Calculated properties

| crystal | symmetry | case | method | remark | result |
|---|---|---|---|---|---|
| cubic diamond (C) | - | substitutional oxygen neighboring substitutional oxygen, charge +1, spin 1/2, about Cs symmetry, nucleus: C with 4 C at 1.54 to 1.55 Å, 2.51 Å from the atom with the most spin, mean of 2 alike | r2SCAN on HSE06 geometries | in a test radical the isotropic part was over 25% off the all-electron value | ¹³C isotropic hyperfine parameter a_iso 15.1 MHz; anisotropic ¹³C HFC A_aniso (A∥ = A_iso + 2A_aniso) 1.43 MHz |
| 4H-SiC | P6_3mc | titanium-on-silicon substitution neighboring an oxygen interstitial, 4H polytype, charge +1, spin 1/2, on the quasi-cubic site of Si, about Cs symmetry, nucleus: C with 4 Si at 1.88 to 1.89 Å, 2.9 Å from the atom with the most spin, mean of 2 alike | DFT-HSE06 | - | ¹³C isotropic hyperfine parameter a_iso 15.7 MHz; anisotropic ¹³C HFC A_aniso (A∥ = A_iso + 2A_aniso) 4.67 MHz; atomic spin population (Voronoi partitioning) 0.042 electrons; integrated s spin density inside the atomic PAW sphere 0.003 electrons; spin-up minus spin-down p occupation in the atom's PAW sphere 0.025 electrons |